| compound | symmetry | system | functional | remark | result |
|---|---|---|---|---|---|
| 4H-SiC | - | diffusion of interstitial H, path: the lowest for long-range travel within one plane, charge +1 | GGA-PBEsol | not checked against measurements | migration barrier 0.45 eV |
| cubic Y2O3 | Ia-3 | F migration by the vacancy mechanism, path: the lowest for long-range travel, on O's site, paired with a vacancy of O, charge +1 | GGA-PBEsol | not checked against measurements | migration barrier 1.92 eV |
| c-Si | - | diffusion of Si-site C via Si vacancies, path: the lowest for long-range travel, charge -1 | HSE | - | migration barrier 2.74 eV |
| Rh2Si | Pnma | interstitial Rh | GGA-PBEsol | the same calculation in r2SCAN missed its lab check on diffusion in compounds | migration barrier (along a) 0.53 eV; activation energy of diffusion, formation plus migration (along a, stoichiometric crystal at 300 °C) 4.85 eV; migration barrier (along b) 0.31 eV; activation energy of diffusion, formation plus migration (along b, stoichiometric crystal at 300 °C) 4.63 eV; migration barrier (along c) 0.58 eV; activation energy of diffusion, formation plus migration (along c, stoichiometric crystal at 300 °C) 4.90 eV |
| scandium silicide ScSi | Cmcm | Scᵢ center | GGA-PBEsol | the same calculation in r2SCAN missed its lab check on diffusion in compounds | migration barrier (along a) 0.81 eV; activation energy of diffusion, formation plus migration (along a, stoichiometric crystal at 300 °C) 6.27 eV; migration barrier (along b) 1.77 eV; activation energy of diffusion, formation plus migration (along b, stoichiometric crystal at 300 °C) 7.22 eV; migration barrier (along c) 0.85 eV; activation energy of diffusion, formation plus migration (along c, stoichiometric crystal at 300 °C) 6.30 eV |
| hafnium oxide HfO₂ | Pca2₁ | diffusion of interstitial F, path: the lowest for long-range travel along one line, charge -1 | HSE | not checked against measurements | migration barrier 0.82 eV; migration volume (positive if pressure raises the barrier) 0.2 Å³; slope of the migration barrier with tensile biaxial strain in the (001) plane 52 meV/%; slope of the migration barrier with tensile strain under uniaxial stress along [100] 23 meV/% |
| calcium fluoride CaF₂ | Fm3̄m | diffusion of interstitial H, path: the lowest for long-range travel, charge -1 | HSE | not checked against measurements | migration barrier 0.54 eV |
| diffusion of the interstitial O along the Σ9 (221)[1-10] symmetric tilt grain boundary in CsCl-type NiAl | - | - | r²SCAN | not checked against measurements | migration barrier (along [1-10]) 0.60 eV; migration barrier (along [11-4]) 2.02 eV; migration barrier in the easiest direction minus the bulk's 0.54 eV; migration barrier in the easiest direction minus the bulk's, plus the segregation energy -1.47 eV |
| Rh adatom on RhSi(111) (B20 structure, Si-terminated) | - | most stable bulk-truncated termination | r²SCAN | this method missed its lab check on pure metals' adatoms; uses lower magnetic states in which it wasn't relaxed; this ideal face wouldn't be stable in equilibrium | migration barrier 2.00 eV |
| Ti2AlN | P63/mmc | W migration by the interstitial mechanism | optB86b-vdW on r²SCAN geometries | not checked against measurements; a lower, disordered structure isn't counted | migration barrier (within the (001) plane) 0.37 eV; upper bound on the migration barrier (in all three dimensions) 8.50 eV; solution energy at the highest saddle (against bulk W) 4.07 eV |
| tantalum nitride Ta₄N₃ | I4/mmm | vacancy-assisted Al migration, ordered alloy, substitutional on the Ta site, paired with a Ta vacancy | PBEsol on r²SCAN geometries | not checked against measurements; activation energies built on it missed their lab check | migration barrier (within the (001) plane) 3.79 eV; upper bound on the migration barrier (in all three dimensions) 4.83 eV; top of the highest hop in which the guest moves (above the lowest guest-vacancy pair) 1.79 eV |
| alpha-Al2O3 | R-3c | In migration by the interstitial mechanism, path: the lowest for long-range travel along one line, charge +1 | GGA-PBEsol | not checked against measurements | migration barrier 1.65 eV |
| adatom of zirconium on the CuAl₂-type Zr₂Si(211) surface terminated by both Si and Zr atoms | - | most stable bulk-truncated termination | RPBE | the same calculation in r2SCAN missed its lab check on pure metals' adatoms; uses lower magnetic states in which it wasn't relaxed; this ideal face wouldn't be stable in equilibrium | migration barrier (along [-111]) 1.31 eV; activation energy of diffusion, formation plus migration (along [-111], stoichiometric crystal at 300 °C) 2.27 eV |
| Ni-Al compound Ni₅Al₃ | Cmmm | V_Ni-V_Al divacancy, axes labelled so that a is shorter than b | r²SCAN | this method missed its lab check on diffusion in compounds; a lower path may exist | migration barrier (along c) 1.14 eV; activation energy of diffusion, formation plus migration (along c, stoichiometric crystal at 300 °C) 3.75 eV; migration barrier counted from the lowest metastable state on its path (along c) 1.03 eV |
| atomic Ta adsorbed on the Si-terminated (211) facet of Ta₂Si (structure type CuAl₂) | - | unreconstructed surface | RPBE | the same calculation in r2SCAN missed its lab check on pure metals' adatoms; its lowest form is Ta on Si's site plus Si adatom; another, rearranged cut of this plane is lower; this ideal face wouldn't be stable in equilibrium | migration barrier (along [-111]) 1.37 eV; activation energy of diffusion, formation plus migration (along [-111], stoichiometric crystal at 300 °C) 2.31 eV; migration barrier counted from the lowest metastable state on its path (along [-111]) 0.58 eV; saddle-point energy relative to the unreconstructed defect (along [-111]) 0.92 eV; migration barrier (across [-111]) 2.32 eV; activation energy of diffusion, formation plus migration (across [-111], stoichiometric crystal at 300 °C) 3.26 eV |
| Hf-Al compound HfAl | Cmcm | V_Hf center | r²SCAN | this method missed its lab check on diffusion in compounds; a lower path may exist; uses lower magnetic states in which it wasn't relaxed | migration barrier (along b) 2.25 eV; activation energy of diffusion, formation plus migration (along b, stoichiometric crystal at 300 °C) 5.28 eV |